Q: What does LAK on r2SCAN geometries give for a Zn atom (bonded to 4 O; to 5 O without the defect; 3.64 Å from the defect) at an O vacancy holding one H (charge -1; as H on metal; the missing O was bonded to 1 In, 1 Ga and 1 Zn; nearest metals Zn at 1.5 Å, Ga at 1.8 Å, In at 2.0 Å, Ga at 2.7 Å and Zn at 3.5 Å) in amorphous multicomponent oxide with In, Ga and Zn cations in a mole ratio of 2:1:1 (remark: such values missed their lab check; a learned potential made the glass; the structure isn't a minimum in HSE06; it may ionize in a larger cell; metals trap two of the electrons, and in HSE06 such forms are almost never as stable as charge +1)?
A: The ⁶⁷Zn quadrupole coupling C_Q (eQV_zz/h) is -25.5 MHz.

Task: estimate the HSE06 on r2SCAN geometries result for a Zn atom (bonded to 4 O; 3.97 Å from the defect) at an O vacancy holding one H (charge -1; as H on metal; the missing O was bonded to 3 In; nearest metals In at 1.7 Å, In at 2.3 Å, In at 2.5 Å, In at 3.0 Å and In at 3.0 Å) in amorphous In-Zn oxide (In:Zn = 2:1) (remark: such values missed their lab check; a learned potential made the glass; the structure isn't a minimum in HSE06; it may ionize in a larger cell; metals trap two of the electrons, and in HSE06 such forms are almost never as stable as charge +1).
Answer: ⁶⁷Zn quadrupole coupling C_Q (eQV_zz/h) -20.3 MHz

Task: estimate the r2SCAN meta-GGA result for a Zn atom (bonded to 4 O; 3.27 Å from the defect) at an O vacancy holding one H (charge -1; as H on metal; the missing O was bonded to 2 In and 1 Zn; nearest metals In at 1.8 Å, In at 1.9 Å, Zn at 2.2 Å, Ga at 3.3 Å and Zn at 3.5 Å) in amorphous InGaZnO4 (cooled at 3 K/ps) (remark: such values missed their lab check; a learned potential made the glass; it may ionize in a larger cell; metals trap two of the electrons, and in HSE06 such forms are almost never as stable as charge +1).
Answer: ⁶⁷Zn quadrupole coupling C_Q (eQV_zz/h) 28.2 MHz and electric-field-gradient (EFG) asymmetry η 0.78

Task: estimate the LAK on r2SCAN geometries result for a Zn atom (bonded to 4 O; 3.52 Å from the defect) at an O vacancy (charge +2; the missing O was bonded to 1 In and 2 Zn; nearest metals Zn at 2.1 Å, Zn at 2.1 Å, In at 2.5 Å, In at 3.4 Å and Zn at 3.5 Å) in a-InZnO (In:Zn = 1:1) (remark: such values missed their lab check; a learned potential made the glass).
Answer: ⁶⁷Zn quadrupole coupling C_Q (eQV_zz/h) 12.2 MHz

Q: What does r2SCAN meta-GGA give for a Zn atom (with a share of the trapped electrons; neighbours O at 2.01, 2.05, 2.06 and 2.29 Å; nearest metal Zn at 2.63 Å; 1.67 Å from the defect) at an O vacancy with one H 2.5 Å away (charge -1; as H on metal; the missing O was bonded to 1 In and 3 Zn; the metals nearest to the vacant site are Zn at 1.5 Å, Zn at 1.7 Å, In at 2.1 Å, Zn at 2.1 Å and Zn at 3.1 Å) in a-InZnO (In:Zn = 1:3) (remark: such values missed their lab check; a learned potential made the glass; it may ionize in a larger cell; metals trap two of the electrons, and in HSE06 such forms are almost never as stable as charge +1)?
A: The ⁶⁷Zn quadrupole coupling C_Q (eQV_zz/h) is -21.5 MHz and the electric-field-gradient (EFG) asymmetry η is 0.50.

Q: What does LAK on r2SCAN geometries give for a Zn atom (bonded to 6 O at 2.08 to 2.47 Å) in amorphous multicomponent oxide with In, Ga and Zn cations in a mole ratio of 3:2:1 (melt-quench model no. 5, without defects) (remark: such values missed their lab check; a learned potential made the glass)?
A: The ⁶⁷Zn quadrupole coupling C_Q (eQV_zz/h) is 20.7 MHz.

Task: estimate the r2SCAN with semicore states result for a Zn atom (bonded to 4 O at 1.95 to 2.02 Å) in amorphous Ga-Zn oxide (Ga:Zn = 1:5) (defect-free, quenched sample 4) (remark: such values missed their lab check; a learned potential made the glass).
Answer: ⁶⁷Zn quadrupole coupling C_Q (eQV_zz/h) 16.5 MHz

Task: estimate the r2SCAN meta-GGA result for a Zn atom (bonded to 4 O; 3.97 Å from the defect) at interstitial H (charge -1; as a hydroxyl; nearest metals Ga at 2.5 Å, Zn at 2.7 Å, Ga at 2.8 Å, Zn at 2.9 Å and In at 2.9 Å) in amorphous multicomponent oxide with In, Ga and Zn cations in a mole ratio of 1:3:6 (remark: such values missed their lab check; a learned potential made the glass; metals trap two of the electrons, and in HSE06 such forms are almost never as stable as charge +1; includes a lasting rearrangement of the glass; the sign means little, as η is near 1).
Answer: ⁶⁷Zn quadrupole coupling C_Q (eQV_zz/h) -9.9 MHz and electric-field-gradient (EFG) asymmetry η 0.93

Q: What does HSE06 on r2SCAN geometries give for a Zn atom (bonded to 4 O; 3.89 Å from the defect) at interstitial H (charge -1; as H on metal; nearest metals Zn at 1.6 Å, Ga at 1.9 Å, Ga at 2.7 Å, Zn at 2.7 Å and Zn at 3.6 Å) in amorphous multicomponent oxide with In, Ga and Zn cations in a mole ratio of 1:3:2 (remark: such values missed their lab check; a learned potential made the glass; usually not the lowest form at this charge)?
A: The ⁶⁷Zn quadrupole coupling C_Q (eQV_zz/h) is -22.9 MHz.

Task: estimate the HSE06 on r2SCAN geometries result for a Zn atom (bonded to 4 O; 3.12 Å from the defect) at an O vacancy holding two H (charge +2; as one H on metal and a hydroxyl; the missing O was bonded to 2 Ga and 1 Zn; nearest metals Ga at 1.7 Å, Zn at 2.1 Å, Ga at 2.9 Å, Ga at 3.1 Å and Zn at 3.3 Å) in amorphous multicomponent oxide with In, Ga and Zn cations in a mole ratio of 1:2:1 (remark: such values missed their lab check; a learned potential made the glass; includes a lasting rearrangement of the glass).
Answer: ⁶⁷Zn quadrupole coupling C_Q (eQV_zz/h) 44.0 MHz

Task: estimate the LAK on r2SCAN geometries result for a Zn atom (bonded to 4 O at 1.93 to 2.00 Å) in a-InZnO (In:Zn = 1:2) (melt-quench model no. 6, without defects) (remark: such values missed their lab check; a learned potential made the glass).
Answer: ⁶⁷Zn quadrupole coupling C_Q (eQV_zz/h) -4.9 MHz

Task: estimate the LAK on r2SCAN geometries result for a Zn atom (bonded to 4 O; 3.41 Å from the defect) at interstitial H (charge -1; as H on metal; nearest metals Zn at 1.6 Å, Zn at 1.8 Å, Zn at 2.7 Å, Zn at 3.0 Å and Ga at 3.1 Å) in amorphous multicomponent oxide with In, Ga and Zn cations in a mole ratio of 1:1:4 (remark: such values missed their lab check; a learned potential made the glass; usually not the lowest form at this charge).
Answer: ⁶⁷Zn quadrupole coupling C_Q (eQV_zz/h) -22.3 MHz

Q: What does LAK on r2SCAN geometries give for a Zn atom (neighbours O at 1.95, 1.97, 2.06 and 2.08 Å; nearest metal Ga at 3.05 Å; 3.1 Å from the defect) at an O vacancy (charge +2; the missing O was bonded to 1 In, 1 Ga and 1 Zn; nearest metals Ga at 2.0 Å, Zn at 2.3 Å, In at 2.8 Å, Ga at 3.1 Å and Zn at 3.1 Å) in amorphous multicomponent oxide with In, Ga and Zn cations in a mole ratio of 1:4:1 (remark: such values missed their lab check; a learned potential made the glass; includes a lasting rearrangement of the glass)?
A: The ⁶⁷Zn quadrupole coupling C_Q (eQV_zz/h) is 23.1 MHz and the electric-field-gradient (EFG) asymmetry η is 0.72.

Task: estimate the HSE06 on r2SCAN geometries result for a Zn atom (bonded to 4 O; 3.29 Å from the defect) at an O vacancy holding two H (charge +2; as one H on metal and a hydroxyl; the missing O was bonded to 2 In and 2 Zn; nearest metals Zn at 1.8 Å, In at 2.4 Å, In at 2.4 Å, Zn at 2.8 Å and Zn at 3.6 Å) in a-InZnO (In:Zn = 1:5) (remark: such values missed their lab check; a learned potential made the glass).
Answer: ⁶⁷Zn quadrupole coupling C_Q (eQV_zz/h) -20.0 MHz

Q: What does LAK on r2SCAN geometries give for a Zn atom (bonded to 4 O; 3.59 Å from the defect) at interstitial H (charge -1; as a hydroxyl; nearest metals In at 2.4 Å, Ga at 2.5 Å, In at 2.5 Å, In at 2.6 Å and Zn at 2.7 Å) in amorphous In-Ga-Zn oxide (In:Ga:Zn = 4:1:1) (remark: such values missed their lab check; a learned potential made the glass; it may ionize in a larger cell; metals trap two of the electrons, and in HSE06 such forms are almost never as stable as charge +1; includes a lasting rearrangement of the glass)?
A: The ⁶⁷Zn quadrupole coupling C_Q (eQV_zz/h) is 8.4 MHz.

Q: What does LAK on r2SCAN geometries give for a Zn atom (bonded to 4 O at 1.94 to 2.09 Å) in amorphous multicomponent oxide with In, Ga and Zn cations in a mole ratio of 2:1:2 (melt-quench model no. 5, without defects) (remark: such values missed their lab check; a learned potential made the glass)?
A: The ⁶⁷Zn quadrupole coupling C_Q (eQV_zz/h) is 19.6 MHz.